Calculated properties

| compound | symmetry | case | theory | remark | result |
|---|---|---|---|---|---|
| Co12 Mn2 Mo1 V1 | Imm2 | - | PBEsol | doubtful: the cells may be in different spin or electronic states, so their differences needn't come from the stated change | volume 10.5 Å³ per atom |
| Ta6PtSn | Pm-3 | neutral Sn-on-Pt antisite, 32-atom cell, from the pure elements | HSE06 | doubtful: it includes the strain energy of another functional's geometry | formation energy 0.92 eV |
| Br4 Cd2 I4 Pb1 Sn1 | P-1 | - | LDA | doubtful: it includes the strain energy of another functional's geometry | formation energy -0.97 eV per atom |
| NaPbIrH6 | F-43m | Ni substituting for Ir, 1 in 4 | B3PW91 | - | calculated gap between filled and empty levels 0.000 eV |
| ordered BaIn3.5Al0.5 | P-4m2 | - | r2SCAN | - | lattice constant a 4.925 Å; lattice constant c 12.12 Å |
| Eu2RuH6 | Fm-3m | (110) surface, 10.4 Å film | PBEsol | - | largest spin moment on one atom 6.733 μB |
| SbP | R3m | sheet, 5 layers | PBEsol+D3(BJ) | doubtful | work function 3.86 eV |
| Fe4 Hf5 Nb1(101) | P4/mmm | 9.2 Å thin film | N12 | doubtful | net magnetic moment 0.15 μB per atom |
| La6Ir2CoAu | R3 | Ag substituting for Ir (next to 1 Au and 6 La), 1 in 6 | MGGAC | - | density of states within about 0.4 eV of the Fermi level 0.880 states/eV per atom |
| LaRh2B2N | I4/mmm | (100) surface, 5.8 Å film | MS0 | - | density of states within about 0.2 eV of the Fermi level 0.332 states/eV per atom |
| Cd2 Hg1 Te3 | - | (010)-oriented film, around 14 Å thick, {110} surface in the parent cubic setting | r2SCAN | - | ionization potential 5.21 eV |
| Pb3 S5 Zn2 | Cm | S-site Sb (Sb_S) (site 3 of 5), 1 of 15 replaced | r2SCAN | doubtful: the moment doesn't fit the electron count, so bands are partly filled on this k-mesh | net spin moment of the cell 0.556 μB; largest spin moment on one atom 0.115 μB |